DFT results

compound  method  minimum adsorbate–surface Hf–N distance [Å]  nearest-neighbour distance from adsorbate Hf to surface Hf [Å]  minimum adsorbate–surface C–Hf distance [Å]  minimum adsorbate–surface H–Hf distance [Å]  longest intra-adsorbate Hf-C bond length [Å]  longest C-C bond length in the adsorbate [Å]
HfH(cyclo[CCHCHCHCH]) adsorbed on Hf/N-terminated HfN(100)  rev-vdW-DF2  2.10  3.08  2.27  2.03  2.59  1.45